Calculated properties

## a-InGaZnO (In:Ga:Zn = 1:3:2), O atom (bonded to 1 Ga and 3 Zn; 3.38 Å from the defect) at interstitial H (charge -1; as H on metal; nearest metals Zn at 1.6 Å, Ga at 1.9 Å, Ga at 2.7 Å, Zn at 2.7 Å and Zn at 3.6 Å)
HSE06 on r²SCAN geometries results
remark: such values missed their lab check; a learned potential made the glass; usually not the lowest form at this charge
quadrupole coupling C_Q of ¹⁷O: -2.14 MHz

## a-InGaZnO (In:Ga:Zn = 3:2:1), O atom (bonded to 3 In and 1 Ga at 2.07 to 2.35 Å), defect-free, melt-quenched sample 8
DFT-r2SCAN results
remark: such values missed their lab check; a learned potential made the glass
quadrupole coupling C_Q of ¹⁷O: -1.80 MHz
field-gradient asymmetry η: 0.36

## a-InGaZnO (In:Ga:Zn = 5:1:3), O atom (bonded to 2 In, 1 Ga and 1 Zn; 3.11 Å from the defect) at an O vacancy (charge +2; the missing O was bonded to 2 In and 1 Ga; nearest metals In at 1.4 Å, In at 2.5 Å, Zn at 2.9 Å, Ga at 3.0 Å and Zn at 3.3 Å)
LAK on r²SCAN geometries results
remark: such values missed their lab check; a learned potential made the glass; includes a lasting rearrangement of the glass; the sign means little, as η is near 1
quadrupole coupling C_Q of ¹⁷O: -3.62 MHz

## amorphous In-Zn mixed oxide with a molar In-to-Zn ratio of 2:1, O atom (bonded to 2 In and 1 Zn; 2.69 Å from the defect) at an O vacancy holding two H (charge 0; as two H on metals; the missing O was bonded to 1 In and 2 Zn; nearest metals Zn at 2.0 Å, In at 2.1 Å, Zn at 2.3 Å, In at 3.4 Å and In at 3.4 Å)
DFT-r2SCAN results
remark: such values missed their lab check; a learned potential made the glass
quadrupole coupling C_Q of ¹⁷O: 5.26 MHz
field-gradient asymmetry η: 0.37

## am-InGaZnO4, O atom (bonded to 1 In, 2 Ga and 1 Zn; 3.20 Å from the defect) at an O vacancy holding one H (charge -1; as H on metal; the missing O was bonded to 1 In, 1 Ga and 1 Zn; nearest metals Ga at 1.7 Å, Zn at 1.7 Å, In at 2.4 Å, Ga at 2.6 Å and In at 2.9 Å)
LAK on r²SCAN geometries results
remark: such values missed their lab check; a learned potential made the glass; it may ionize in a larger cell; metals trap two of the electrons, and in HSE06 such forms are almost never as stable as charge +1
quadrupole coupling C_Q of ¹⁷O: 3.12 MHz

## a-InGaZnO (In:Ga:Zn = 1:3:6), O atom (bonded to 2 Ga and 1 Zn; 3.38 Å from the defect) at an O vacancy with one H 3.7 Å away (charge -1; as H on metal; the missing O was bonded to 1 Ga and 3 Zn; the metals nearest to the vacant site are Ga at 1.3 Å, Ga at 1.7 Å, Zn at 2.3 Å, Zn at 3.3 Å and Zn at 3.4 Å)
LAK on r²SCAN geometries results
remark: such values missed their lab check; a learned potential made the glass; metals trap two of the electrons, and in HSE06 such forms are almost never as stable as charge +1
quadrupole coupling C_Q of ¹⁷O: 4.43 MHz

## amorphous Ga-Zn mixed oxide with a molar Ga-to-Zn ratio of 1:5, O atom (bonded to 4 Zn; 3.08 Å from the defect) at an O vacancy holding one H (charge +1; as H on metal; the missing O was bonded to 1 Ga and 2 Zn; nearest metals Zn at 1.7 Å, Zn at 1.9 Å, Ga at 2.4 Å, Zn at 2.8 Å and Zn at 2.8 Å)
DFT-r2SCAN results
remark: such values missed their lab check; a learned potential made the glass
quadrupole coupling C_Q of ¹⁷O: -1.66 MHz
field-gradient asymmetry η: 0.75

## a-InGaZnO (In:Ga:Zn = 10:1:1), O atom (bonded to 4 In; 3.46 Å from the defect) at interstitial H (charge -1; as H on metal; nearest metals Zn at 1.8 Å, In at 1.9 Å, In at 2.9 Å, In at 3.3 Å and In at 3.4 Å)
LAK on r²SCAN geometries results
remark: such values missed their lab check; a learned potential made the glass; the structure isn't a minimum in HSE06; usually not the lowest form at this charge
quadrupole coupling C_Q of ¹⁷O: -1.36 MHz

## amorphous In-Ga mixed oxide with a molar In-to-Ga ratio of 1:1, O atom (bonded to 1 In and 3 Ga; 3.67 Å from the defect) at interstitial H (charge -1; as a hydroxyl; nearest metals Ga at 2.5 Å, In at 2.5 Å, In at 2.7 Å, In at 2.7 Å and In at 2.8 Å)
HSE06 on r²SCAN geometries results
remark: such values missed their lab check; a learned potential made the glass; it may ionize in a larger cell; metals trap two of the electrons, and in HSE06 such forms are almost never as stable as charge +1; includes a lasting rearrangement of the glass
quadrupole coupling C_Q of ¹⁷O: 3.88 MHz

## amorphous In-Ga mixed oxide with a molar In-to-Ga ratio of 1:5, O atom (bonded to 1 In and 2 Ga at 1.85 to 2.12 Å), defect-free, melt-quenched sample 6
HSE06 on r²SCAN geometries results
remark: such values missed their lab check; a learned potential made the glass
quadrupole coupling C_Q of ¹⁷O: 5.80 MHz

## a-InGaZnO (In:Ga:Zn = 3:1:1), O atom (bonded to 2 In and 1 Ga; 3.57 Å from the defect) at interstitial H (charge +1; as a hydroxyl; nearest metals Zn at 2.2 Å, In at 2.4 Å, In at 2.6 Å, Ga at 2.6 Å and In at 2.9 Å)
DFT-r2SCAN results
remark: such values missed their lab check; a learned potential made the glass
quadrupole coupling C_Q of ¹⁷O: 4.94 MHz
field-gradient asymmetry η: 0.49

## amorphous In-Ga-Zn oxide (In:Ga:Zn = 2:3:1), O atom (bonded to 3 In and 1 Zn at 1.98 to 2.33 Å), defect-free, quenched sample 8
HSE06 on r²SCAN geometries results
remark: such values missed their lab check; a learned potential made the glass
quadrupole coupling C_Q of ¹⁷O: 3.16 MHz

## amorphous Ga-Zn mixed oxide with a molar Ga-to-Zn ratio of 5:1, O atom (bonded to 3 Ga; 2.91 Å from the defect) at interstitial H (charge -1; as H on metal; nearest metals Ga at 1.5 Å, Ga at 2.5 Å, Ga at 2.8 Å, Ga at 2.9 Å and Ga at 2.9 Å)
HSE06 on r²SCAN geometries results
remark: such values missed their lab check; a learned potential made the glass; usually not the lowest form at this charge; includes a lasting rearrangement of the glass
quadrupole coupling C_Q of ¹⁷O: 5.45 MHz

## am-In2O3, O atom (bonded to 4 In at 2.11 to 2.16 Å), defect-free, melt-quenched sample 6
DFT-r2SCAN results
remark: such values missed their lab check; a learned potential made the glass
quadrupole coupling C_Q of ¹⁷O: 3.42 MHz
field-gradient asymmetry η: 0.31

## amorphous Ga-Zn oxide (Ga:Zn = 2:1), O atom (bonded to 2 Ga and 1 Zn; 3.77 Å from the defect) at an O vacancy (charge 0; the missing O was bonded to 2 Ga and 1 Zn; nearest metals Ga at 1.5 Å, Ga at 1.6 Å, Zn at 2.4 Å, Zn at 3.1 Å and Ga at 3.2 Å)
HSE06 on r²SCAN geometries results
remark: such values missed their lab check; a learned potential made the glass
quadrupole coupling C_Q of ¹⁷O: 5.62 MHz

## amorphous In-Zn mixed oxide with a molar In-to-Zn ratio of 5:1, O atom (bonded to 4 In; 2.61 Å from the defect) at interstitial H (charge +1; as a hydroxyl; nearest metals Zn at 2.4 Å, In at 2.6 Å, In at 2.7 Å, In at 3.0 Å and In at 3.1 Å)
HSE06 on r²SCAN geometries results
remark: such values missed their lab check; a learned potential made the glass
quadrupole coupling C_Q of ¹⁷O: 3.74 MHz

## amorphous Ga-Zn mixed oxide with a molar Ga-to-Zn ratio of 1:1, O atom (bonded to 1 Ga and 2 Zn at 1.81 to 1.91 Å), defect-free, melt-quenched sample 6
DFT-r2SCAN results
remark: such values missed their lab check; a learned potential made the glass; the sign means little, as η is near 1
quadrupole coupling C_Q of ¹⁷O: 4.68 MHz
field-gradient asymmetry η: 0.90

## amorphous In-Ga mixed oxide with a molar In-to-Ga ratio of 2:1, O atom (bonded to 1 In and 2 Ga at 1.88 to 2.11 Å), defect-free, melt-quenched sample 6
HSE06 on r²SCAN geometries results
remark: such values missed their lab check; a learned potential made the glass
quadrupole coupling C_Q of ¹⁷O: 5.53 MHz

## a-InGaZnO (In:Ga:Zn = 3:1:2), O atom (bonded to 2 In and 2 Zn; 3.89 Å from the defect) at interstitial H (charge -1; as H on metal; nearest metals Zn at 1.6 Å, Zn at 1.8 Å, Zn at 3.0 Å, Zn at 3.6 Å and Ga at 3.7 Å)
LAK on r²SCAN geometries results
remark: such values missed their lab check; a learned potential made the glass; usually not the lowest form at this charge; includes a lasting rearrangement of the glass; the sign means little, as η is near 1
quadrupole coupling C_Q of ¹⁷O: -1.65 MHz

## amorphous In-Zn mixed oxide with a molar In-to-Zn ratio of 1:1, O atom (bonded to 3 In; 3.80 Å from the defect) at an O vacancy with one H 2.2 Å away (charge -1; as H on metal; the missing O was bonded to 2 In and 1 Zn; the metals nearest to the vacant site are In at 1.6 Å, In at 1.8 Å, Zn at 2.3 Å, In at 3.2 Å and In at 3.3 Å)
HSE06 on r²SCAN geometries results
remark: such values missed their lab check; a learned potential made the glass; the structure isn't a minimum in HSE06; it may ionize in a larger cell; metals trap two of the electrons, and in HSE06 such forms are almost never as stable as charge +1
quadrupole coupling C_Q of ¹⁷O: 5.77 MHz

## amorphous In-Zn oxide (In:Zn = 1:2), O atom (bonded to 4 Zn at 1.92 to 2.04 Å), defect-free, quenched sample 6
DFT-r2SCAN results
remark: such values missed their lab check; a learned potential made the glass
quadrupole coupling C_Q of ¹⁷O: 4.68 MHz
field-gradient asymmetry η: 0.44

## a-InGaZnO (In:Ga:Zn = 1:4:1), O atom (neighbours Ga at 1.90 Å (which has 4 O), Ga at 1.99 Å (5 O), In at 2.14 Å (6 O), In at 2.60 Å (5 O); 2.51 Å from the defect) at an O vacancy (charge 0; the missing O was bonded to 1 In and 2 Ga; nearest metals Ga at 1.3 Å, In at 1.9 Å, Ga at 2.0 Å, Zn at 3.3 Å and Ga at 3.4 Å)
DFT-r2SCAN results
remark: such values missed their lab check; a learned potential made the glass
quadrupole coupling C_Q of ¹⁷O: 3.39 MHz
field-gradient asymmetry η: 0.53

## a-InGaZnO (In:Ga:Zn = 1:2:1), O atom (bonded to 2 In, 1 Ga and 1 Zn; to 2 In and 1 Ga without the defect; 3.26 Å from the defect) at interstitial H (charge -1; as a hydroxyl; nearest metals In at 2.5 Å, Zn at 2.6 Å, In at 2.7 Å, In at 2.7 Å and Zn at 2.8 Å)
HSE06 on r²SCAN geometries results
remark: such values missed their lab check; a learned potential made the glass; it may ionize in a larger cell; metals trap two of the electrons, and in HSE06 such forms are almost never as stable as charge +1; includes a lasting rearrangement of the glass
quadrupole coupling C_Q of ¹⁷O: -2.01 MHz

## a-InGaZnO (In:Ga:Zn = 1:1:2), O atom (bonded to 1 Ga and 2 Zn; to 1 In, 1 Ga and 2 Zn without the defect; 2.68 Å from the defect) at an O vacancy holding one H (charge +1; as H on metal; the missing O was bonded to 1 In and 2 Zn; nearest metals Zn at 1.9 Å, Zn at 1.9 Å, In at 2.8 Å, Ga at 3.2 Å and Ga at 3.4 Å)
HSE06 on r²SCAN geometries results
remark: such values missed their lab check; a learned potential made the glass
quadrupole coupling C_Q of ¹⁷O: 3.81 MHz